Calculated properties

According to GGA-PBEsol, Fe10B4GaGe (I422) has a formation energy per atom of -0.27 eV atom⁻¹.